Simulation summary

Task: estimate the B2GP-PLYP-D3(BJ)//ωB97X-D3(BJ) result for the gas-phase ion-pair formation e⁻ + CBrI → CBr⁺ + I⁻ + e⁻ (remark: not checked against measurements).
Answer: thermochemical threshold at 0 K 7.79 eV